According to r2SCAN meta-GGA, CuTaO₃ (R3̄c) has an energy of formation of -2.24 eV per atom.

At the HSE06 hybrid DFT level, RbTaO₃ (Pm3̄m) shows an energy of formation of -2.63 eV per atom.

At the r2SCAN+rVV10 level, CsMgAlSe₃ (Cmcm) shows an energy of formation of -1.39 eV per atom.

At the r2SCAN+rVV10 level, K₅AlTe₄ (Pmmn) shows an energy of formation of -1.07 eV per atom.

At the r2SCAN meta-GGA level, YAlO3 (R-3c) shows an energy of formation of -3.61 eV per atom. As measured, YAlO3 (perovskite, Pnma) has a formation enthalpy of -1813.4 kJ/mol (298 K).

According to DFT (PBEsol), Mg₃Hf₂Ta₂S₈ (Cm) has an energy of formation of -1.38 eV per atom.

According to DFT (PBE), Rb₂VCl₆ (I4/mmm) has an energy of formation of -1.60 eV per atom.

At the HSEsol level, NaLiTe (P-62m) shows an energy of formation of -1.10 eV per atom.

According to r2SCAN+rVV10, Hf5Sn2Se12 (R-3m) has an energy of formation of -1.29 eV per atom.

According to r2SCAN+rVV10, CsHoF₄ (P4/mmm) has an energy of formation of -3.97 eV per atom.

According to r2SCAN meta-GGA, Na₃Al₄Si₂ (Imm2) (non-spin-polarized) has an energy of formation of 0.01 eV per atom.

According to r2SCAN meta-GGA, Sr4Cr5O9 (Cmmm) has an energy of formation of -2.45 eV per atom.

At the r2SCAN+U level, KDy₂NiO₅ (P2₁/c) shows an energy of formation of -2.74 eV per atom.

At the r2SCAN meta-GGA level, Fe3Ni4As4 (I-42m) shows an energy of formation of -0.16 eV per atom.

According to r2SCAN meta-GGA, HfTi4Nb2Ga2 (I4/mmm) has an energy of formation of -0.24 eV per atom.

At the r2SCAN+D4 level, PH₄Cl (P4/nmm) shows an energy of formation of -0.31 eV per atom. As measured, PH4Cl (phase not stated) has a formation enthalpy of -145.2 kJ/mol (298.15 K).

At the r2SCAN meta-GGA level, AgMgF3 (R-3c) shows an energy of formation of -2.77 eV per atom.

At the r2SCAN meta-GGA level, Mn₆Co₂N (I4/mmm) shows an energy of formation of -0.20 eV per atom.

At the r2SCAN+rVV10 level, Cs₂AuInCl₆ (I4/mmm) shows an energy of formation of -1.61 eV per atom.

At the DFT (PBE) level, Li4Au3 (I-43d) shows an energy of formation of -0.43 eV per atom.

According to DFT (PBE), cubic double perovskite Ba₂MgReO₆ has an energy of formation of -2.46 eV per atom.

At the r2SCAN+U level, CrTaF7 (C2/c) shows an energy of formation of -3.22 eV per atom.

According to r2SCANh, BaLu₂ZnO₅ (Immm) has an energy of formation of -3.12 eV per atom.

At the r2SCAN+D3 level, BiAuSeCl2 (Cmcm) shows an energy of formation of -0.67 eV per atom.